Calculated properties

Calculations on titanium at the manganese position in CrMnYSi2 [I-4m2, no. 119] (1 in 5) with r2SCAN yield a density of states within about 0.4 eV of the Fermi level of 0.391 states/eV per atom, a spin polarisation near the Fermi level of -24.21 %, a net spin moment of the cell of 0.729 μB and a largest spin moment on one atom of 3.459 μB.

Calculations on a neutral vacant gallium site (11-fold site) in Ga8Pt6Si [R-3, no. 148] (30-atom cell) with N12 yield a density of states within about 0.4 eV of the Fermi level of 0.255 states/eV per atom.

With optPBE-vdW, we obtain for Ga4Zn3PtLa2 [P-4m2, no. 115] a density of states within about 0.4 eV of the Fermi level of 0.470 states/eV per atom.

Calculations on scandium at the titanium position (site 1 of 3) in Ta3Ti5C4 [R3m, no. 160] (1 in 20) with r2SCAN+SOC yield a density of states within about 0.4 eV of the Fermi level of 0.580 states/eV per atom.

With BEEF-vdW, we obtain for Zn15Cu [P-6m2, no. 187] (remark: doubtful) a density of states within about 0.4 eV of the Fermi level of 0.188 states/eV per atom.

With MS1, we obtain for Pd substituting for Pt in Ti3Pt [Pm-3n] (1 in 8) a density of states within about 0.4 eV of the Fermi level of 1.187 states/eV per atom.

Calculations on a neutral vacant aluminum site in AlPt2 [I4/mmm, no. 139] (27-atom cell) with r2SCAN yield a density of states within about 0.4 eV of the Fermi level of 0.360 states/eV per atom.

With PBEsol, we obtain for Cd2ZnPd3Y3 [Amm2, no. 38] a density of states within about 0.4 eV of the Fermi level of 0.663 states/eV per atom and an energy of mixing from YPdZn and YPdCd in the P-62m structure of -1.932 meV/atom.

Calculations on a neutral germanium-on-tellurium antisite (site 10 of 10) in Ge4Bi3InTe10 [Pm, no. 6] (36-atom cell) with OFR2 (remark: doubtful: the average over energy may be far from the value at the Fermi level itself, and can even change the other way) yield a density of states within about 0.4 eV of the Fermi level of 0.281 states/eV per atom.

With PBEsol, we obtain for PdTi6Sb [Pm-3, no. 200] a density of states within about 0.4 eV of the Fermi level of 1.141 states/eV per atom, a shear modulus (Hill average) of 64.48 GPa, a Young's modulus (Hill average) of 167.3 GPa, an elastic constant C11 of 237.2 GPa, an elastic constant C12 of 87.99 GPa and an elastic constant C44 of 58.50 GPa.

With LDA, we obtain for Ni substituting for Cu in CaRhCu4 [F-43m] (1 in 16) a density of states within about 0.4 eV of the Fermi level of 0.470 states/eV per atom.

With HSE06+D3(BJ), we obtain for VW3S4Se4 [Cm, no. 8] a density of states within about 0.4 eV of the Fermi level of 0.204 states/eV per atom.

Calculations on zirconium at the titanium position in CuNiWTi [P4mm, no. 99] (12.5% Zr) with PBEsol (remark: doubtful: the average over energy may be far from the value at the Fermi level itself, and can even change the other way) yield a density of states within about 0.4 eV of the Fermi level of 0.906 states/eV per atom.

Calculations on Ag4GeSb3Te8 [R-3m, no. 166] with r2SCAN-L yield a density of states within about 0.4 eV of the Fermi level of 0.287 states/eV per atom.

Calculations on Co substituting for Pt in MgPtIn4 [I4/mcm] (1 in 4) with HSEsol yield a density of states within about 0.4 eV of the Fermi level of 0.393 states/eV per atom.

With LDA, we obtain for iron at the indium position in rocksalt indium monophosphide (6.25% Fe) a density of states within about 0.4 eV of the Fermi level of 0.506 states/eV per atom.